Computed values

KCaCu2H6 (Fm-3m) was studied in r2SCAN, where its modulus of rigidity equals 45 GPa and its Young modulus equals 112 GPa.

Within r2SCAN+U, FeRh₃O₆ (R3) is found to have a modulus of rigidity of 93 GPa and a Young modulus of 247 GPa.

Within r2SCAN+U, Na4Cu2O3 (Cmcm) is found to have a modulus of rigidity of 31 GPa and a Young modulus of 79 GPa.

Heusler Ru2HfSn (Fm-3m) was studied in r2SCAN+rVV10, where its modulus of rigidity equals 126 GPa and its Young modulus equals 319 GPa.

CaGaC₃ (R3̄m) was studied in r2SCAN, where its modulus of rigidity equals 83 GPa and its Young modulus equals 201 GPa.

In4Ga4GeSiTe8 (P-4) was studied in r2SCAN+rVV10, where its modulus of rigidity equals 20 GPa and its Young modulus equals 51 GPa.

zirconium vanadate (ZrV₂O₇) (Pa3̄) was studied in r2SCAN, where its modulus of rigidity equals 32 GPa and its Young modulus equals 84 GPa.

Mg3GaAlTe4 (I-4m2) was studied in r2SCAN+rVV10, where its modulus of rigidity equals 16 GPa and its Young modulus equals 42 GPa.

Within r2SCAN+U, GeV3O9 (Cc) is found to have a modulus of rigidity of 32 GPa and a Young modulus of 80 GPa.

NaH (Fm-3m) was studied in r2SCAN+rVV10, where its modulus of rigidity equals 22 GPa and its Young modulus equals 51 GPa.

Mg₄InGa₃Sb₄Se₄ (P3m1) was studied in r2SCAN+rVV10, where its modulus of rigidity equals 23 GPa and its Young modulus equals 60 GPa.

Zr₂CoNiGeSb (R3m) was studied in r2SCAN, where its modulus of rigidity equals 86 GPa and its Young modulus equals 215 GPa.

MnCo2B4 (Immm) was studied in r2SCAN, where its modulus of rigidity equals 161.5 GPa.

ZnBeS₂ (I4̄2d) was studied in r2SCAN+rVV10, where its modulus of rigidity equals 50 GPa and its Young modulus equals 127 GPa.

KHg₂ (Imma) was studied in r2SCAN, where its modulus of rigidity equals 6 GPa and its Young modulus equals 16 GPa.

Sb2TeSe2 (R3m) was studied in r2SCAN+rVV10, where its modulus of rigidity equals 21 GPa and its Young modulus equals 52 GPa.

La₂BiV₃O₁₂ (C2/c) was studied in r2SCAN, where its modulus of rigidity equals 46.5 GPa and its Young modulus equals 125 GPa.

Within r2SCAN, tolbachite (CuCl2) (C2/m) is found to have a modulus of rigidity of 9 GPa and a Young modulus of 21 GPa.

Within r2SCAN+rVV10, TlBi (P3m1) is found to have a modulus of rigidity of 7 GPa and a Young modulus of 20 GPa.

GaAl₁₁O₁₇ (P6₃/mmc) was studied in r2SCAN, where its modulus of rigidity equals 80 GPa and its Young modulus equals 208 GPa.

ordered Sc₀.₅Ga₀.₅N (Pna2₁) was studied in r2SCAN, where its modulus of rigidity equals 60 GPa and its Young modulus equals 160 GPa.

Within r2SCAN+rVV10, PrNdTe₂ (P6₃mc) is found to have a modulus of rigidity of 28 GPa and a Young modulus of 74 GPa.

Within r2SCAN+U, T′-lanthanum cuprate (I4/mmm) is found to have a modulus of rigidity of 66 GPa and a Young modulus of 170 GPa. In the lab, La2CuO4 (Cmce) shows a shear modulus of 63 GPa (ceramic, corrected to zero porosity) and a Young's modulus of 152 GPa (ceramic, corrected to zero porosity).

Within r2SCAN+U, WMo₂O₆ (P4₂nm) is found to have a modulus of rigidity of 98 GPa and a Young modulus of 258 GPa.

TiVTc₂ (Fm3̄m) was studied in r2SCAN, where its modulus of rigidity equals 100 GPa and its Young modulus equals 264 GPa.

Within PBEsol, K₂HfTe₂Cl (P3̄m1) is found to have a modulus of rigidity of 18 GPa and a Young modulus of 46 GPa.

Within PBEsol, ScNbN (P4/mmm) is found to have a modulus of rigidity of 91 GPa and a Young modulus of 235 GPa.

Ba₆Mn₅O₁₅ (R32) was studied in r2SCAN+U, where its modulus of rigidity equals 50 GPa and its Young modulus equals 130 GPa.

Within r2SCAN, PdUS₂ (P2₁/c) is found to have a modulus of rigidity of 37 GPa and a Young modulus of 96 GPa.

Within r2SCAN+U, Pm7Mn9O28 (Cm) is found to have a modulus of rigidity of 105 GPa and a Young modulus of 268 GPa.

Dy₂FeB₆ (Pmma) was studied in r2SCAN, where its modulus of rigidity equals 175 GPa and its Young modulus equals 406 GPa.

Within r2SCAN, K7GaAs2 (Immm) is found to have a modulus of rigidity of 3 GPa and a Young modulus of 7 GPa.